1. F3 H1 Na4 in Pm-3m, No. 221, lithium dopant on a sodium site (Li(Na)) (next to 4 F and 2 H), 1-in-16 replacement: PBEsol substitutional energy -0.17 eV
2. CdGeP2 chalcopyrite, boron dopant on a germanium site (B(Ge)), 1-in-8 replacement: HSE06 (remark: doubtful: it includes the strain energy of another functional's geometry) substitutional energy 1.44 eV
3. CuCNS in P63mc, I substituting for S, 1 in 8: HSE06 (remark: doubtful: it includes the strain energy of another functional's geometry) substitutional energy 2.21 eV
4. NiAs-type TiS, tantalum dopant on a titanium site (Ta(Ti)), 1-in-18 replacement: r2SCAN+SOC substitutional energy 1.43 eV
5. Sr3ZnN in R-3m, Mg substituting for Zn, 1 in 7: r2SCAN+rVV10 substitutional energy 0.20 eV
6. As4 Ga7 Sb3 in P1, No. 1, germanium dopant on an antimony site (Ge(Sb)) (site 1 of 3), 1-in-6 replacement: r2SCAN+SOC (remark: doubtful: it includes the strain energy of another functional's geometry) substitutional energy 0.60 eV
7. Cu4 La1 Sc1 in Cmmm, No. 65, cobalt dopant on a copper site (Co(Cu)), 1-in-16 replacement: optB88-vdW (remark: doubtful: it includes the strain energy of another functional's geometry) substitutional energy 0.23 eV
8. Br6 K2 Rb1 Sb1 in R3, No. 146, chlorine dopant on a bromine site (Cl(Br)) (site 2 of 2), 1-in-18 replacement: PET-OMat-S (machine-learned potential) substitutional energy -0.40 eV
9. Ga2Al2NP3 in Pm, Si substituting for Al (site 1 of 4), 1 in 8: r²SCAN substitutional energy 1.19 eV
10. Cd5 Mg1 Se2 Te4 in P3m1, No. 156, arsenic dopant on a tellurium site (As(Te)) (site 3 of 4), 1-in-12 replacement: r²SCAN substitutional energy 1.87 eV
11. As6 In7 P1 in P1, No. 1, antimony dopant on an arsenic site (Sb(As)) (site 2 of 6), 1-in-12 replacement: r²SCAN substitutional energy 0.47 eV
12. Mg4La2AuAg in Amm2, Al substituting for Mg (next to 2 Ag, 1 Au, 5 La and 4 Mg), 1 in 16: HSE06 (remark: doubtful: it includes the strain energy of another functional's geometry) substitutional energy -0.17 eV
13. Al1 Cd1 In1 Se4 in I-4, No. 82, sulfur dopant on a selenium site (S(Se)), 1-in-20 replacement: HSE06 (remark: doubtful: it includes the strain energy of another functional's geometry) substitutional energy -0.09 eV
14. As2 Ga2 In1 P1 in Cm, No. 8, tellurium dopant on an arsenic site (Te(As)) (next to 3 Ga and 1 In), 1-in-12 replacement: PET-OMAD-S+D3(BJ) (machine-learned potential) substitutional energy 0.12 eV
15. Hf2 O6 Ti1 in P42/mnm, No. 136, zirconium dopant on a titanium site (Zr(Ti)), 1-in-4 replacement: PET-MAD-S 1.6 (machine-learned potential) substitutional energy -1.04 eV
16. La4PtSeS2 in P2/m, I substituting for Se, 1 in 4: r²SCAN substitutional energy 1.99 eV